First-principles data

ZrTi3MoN5 (space group R3m) (-2.4% biaxial strain in the (0001) plane) was studied in PET-OMat-S (machine-learned potential), where its total energy per atom referenced to zero strain equals 13.49 meV atom⁻¹ and its mean in-plane stress (negative in compression) equals -9.064 GPa.
Within PET-OMat-S (machine-learned potential), TaNbW2O8 (space group Cmm2) (-2% biaxial strain in the (010) plane) (remark: doubtful: it relaxed to a cell whose proportions differ from the given one's by over 8%) is found to have a total energy per atom referenced to zero strain of 15.84 meV atom⁻¹ and a mean in-plane stress (negative in compression) of -10.53 GPa.
Within MACE-MPA-0 (machine-learned potential), CoNi2Cu4 (space group Imm2) (uniaxial [010] strain of +2.25%) is found to have a total energy per atom referenced to zero strain of 1.910 meV atom⁻¹ and a tension-positive uniaxial stress of 2.459 GPa.
Ti4AlN3 (space group P63/mmc) (uniaxial [11-20] strain of +2.4%) was studied in PET-MAD-S 1.6 (machine-learned potential), where its total energy per atom referenced to zero strain equals 6.107 meV atom⁻¹ and its tension-positive uniaxial stress equals 7.211 GPa.
CdHg2ZnS4 (space group Amm2) ((100) biaxial strain, ε = +3%) was studied in PBEsol, where its total energy per atom referenced to zero strain equals 12.74 meV atom⁻¹ and its mean in-plane stress (negative in compression) equals 2.966 GPa.
Within rev-vdW-DF2, Ge2Bi2Te5 (space group R3m) (-1.5% uniaxial deformation along [1-100], cell otherwise fixed) is found to have a total energy per atom referenced to zero strain of 1.604 meV atom⁻¹ and a tension-positive uniaxial stress of -1.022 GPa.
ordered Sn0.5Ge0.5 (space group Pmm2) (uniaxial [010] strain of -1%) was studied in PBE, where its total energy per atom referenced to zero strain equals 0.703 meV atom⁻¹ and its tension-positive uniaxial stress equals -0.729 GPa.
willemite-II Si3N4 (space group I-43d) (+2.4% uniaxial strain along [001]) was studied in PET-MAD-S 1.6+D3(BJ) (machine-learned potential), where its total energy per atom referenced to zero strain equals 4.047 meV atom⁻¹ and its tension-positive uniaxial stress equals 5.823 GPa.
A nanosheet of In5GaTe2Se4 (biaxial strain ε∥ = -3%) was studied in PET-OMat-S (machine-learned potential), where its total energy per atom referenced to zero strain equals 13.31 meV atom⁻¹ and its mean in-plane 2D stress (positive = tensile) equals -2.019 N/m.
Within CHGNet 0.3.0 (machine-learned potential), WTeMoO9 (space group P3m1) (+1.5% shear, axes [0001] and [1-100]) is found to have a total energy per atom referenced to zero strain of 1.706 meV atom⁻¹ and a σ_shear of 2.598 GPa.
CuGaO2 (space group R3m) ((10-10) biaxial strain, ε = +1.2%) was studied in SevenNet-l3i5 (machine-learned potential), where its total energy per atom referenced to zero strain equals 1.133 meV atom⁻¹ and its mean in-plane stress (negative in compression) equals 1.244 GPa.
Within GFN1-xTB (tight binding), fluorite-type NiSi2 ((001) biaxial strain, ε = +1.5%) is found to have a total energy per atom referenced to zero strain of 0.927 meV atom⁻¹ and a mean in-plane stress (negative in compression) of 0.358 GPa.
anatase (TiO2) (+1.5% equibiaxial strain in (001), other strain components zero) was studied in CHGNet 0.3.0 (machine-learned potential), where its total energy per atom referenced to zero strain equals 6.435 meV atom⁻¹ and its mean in-plane stress (negative in compression) equals 6.180 GPa.
Within SevenNet-l3i5 (machine-learned potential), ordered Mg0.25Zn0.75O (space group I-42m) ((001) biaxial strain, ε = +3%) is found to have a total energy per atom referenced to zero strain of 6.022 meV atom⁻¹ and a mean in-plane stress (negative in compression) of 2.504 GPa.
NbVN2 (space group Pmma) (+1.5% biaxial strain in the (010) plane, other dimensions held) was studied in MACE-MPA-0 (machine-learned potential), where its total energy per atom referenced to zero strain equals 8.170 meV atom⁻¹ and its mean in-plane stress (negative in compression) equals 8.505 GPa.
ordered Ga0.4Al0.6 (space group C2/m) ((001) biaxial strain, ε = -3.6%) was studied in PBE (remark: doubtful), where its total energy per atom referenced to zero strain equals 11.26 meV atom⁻¹.